Simulation summary

[r2SCAN+D3(BJ)] As2OS2 [P1], sheet, 1 layer: reciprocal of the direction-averaged inverse hole effective mass = 1.470 m₀
[r2SCAN+D3(BJ)] sodium tantalum bromide NaTaBr₆ [C2/m] (remark: doubtful): reciprocal of the direction-averaged inverse hole effective mass = 2.000 m₀
[OFR2] Zn₆S₂SeTe₃ [Cm]: reciprocal of the direction-averaged inverse hole effective mass = 0.260 m₀
[r2SCAN+rVV10] Cs2CuAuBr6 [I4/mmm]: reciprocal of the direction-averaged inverse hole effective mass = 0.467 m₀